First-principles data

When AsVO4 in I41/amd is calculated with DFT (r2SCAN), the formation energy is -1.74 eV/atom.
When LuYTa2O8 in P2, monoclinic is calculated with vdW-DF-cx, the formation energy is -3.42 eV/atom.
We ran LAK on TiSi2C3 in Imm2 (remark: doubtful: it includes the strain energy of another functional's geometry) and found that its formation energy is -0.18 eV/atom.
We ran DFT (PBEsol) on Be2Ge2P3Sb in C2 and found that its formation energy is -0.16 eV/atom.
When Sb3Al3N2As4 in P3m1, trigonal is calculated with N12, the formation energy is 0.14 eV/atom.
We ran DFT (PBEsol) on InGaAlAs3 in C2221, orthorhombic and found that its formation energy is -0.31 eV/atom.
When ZrVN2 in Pmma, orthorhombic is calculated with hybrid DFT (HSE06) (remark: doubtful: it includes the strain energy of another functional's geometry), the formation energy is -1.40 eV/atom.
We ran r²SCAN+SOC on RbK2ScBr6 in R3, rhombohedral and found that its formation energy is -2.09 eV/atom.
We ran DFT (LDA) on Rb2PbSe2O8 in R-3m and found that its formation energy is -1.31 eV/atom.
We ran DFT (PBEsol) on Al5N3PAs in Imm2, orthorhombic and found that its formation energy is -0.82 eV/atom.
We ran DFT (r2SCAN) on Na3LiSr2Se4 in Cm, monoclinic and found that its formation energy is -1.70 eV/atom.
When β-Y2Si2O7 in C2/m, monoclinic is calculated with r²SCAN+rVV10 (remark: doubtful: it includes the strain energy of another functional's geometry), the formation energy is -3.60 eV/atom.
When CuAlSe2 in P42/m, tetragonal is calculated with r²SCAN+D3(BJ), the formation energy is -0.58 eV/atom.
We ran hybrid DFT (HSE06) on PbZn3SSe3 in P3m1 and found that its formation energy is -0.72 eV/atom.
When RhCu in R-3m, rhombohedral is calculated with hybrid DFT (HSE06), the formation energy is 0.07 eV/atom.
When MgLaNO in P4/mmm, tetragonal is calculated with RPA@r²SCAN, the formation energy is -1.85 eV/atom.